Calculations on Zr3NiSi3 (C2/m) with r2SCAN yield an unscreened plasma frequency of 2.36 eV, a √⟨v_F²⟩ of 2.82 ×10⁵ m/s, an interconnect figure of merit ρλ of 26.9 ×10⁻¹⁶ Ω m², a lowest Drude plasma frequency of 2.17 eV, a maximum plasma energy ħω_p of 2.55 eV and a ρ0λ along the best axis of 25.8 ×10⁻¹⁶ Ω m².